crystal & space group & case & theory & average volume per atom [Å3/atom] \\
\hline
triclinic RbTaSICl$_3$ & P1, No. 1 & - & DFT (PBEsol) & 31.0 \\
tetragonal Ti$_4$LiAg & P4/mmm, No. 123 & - & MACE-MPA-0 (machine-learned potential) & 17.8 \\
orthorhombic In$_2$Te & Cmcm, No. 63 & under biaxial strain of -2% in the (100) plane & vdW-DF-cx & 30.0 \\
rhombohedral ordered Sr$_{0.5}$Ca$_{0.5}$BiO$_3$ & R3, No. 146 & under biaxial strain of -0.75% in the (10-10) plane & HSE06 hybrid DFT & 15.1 \\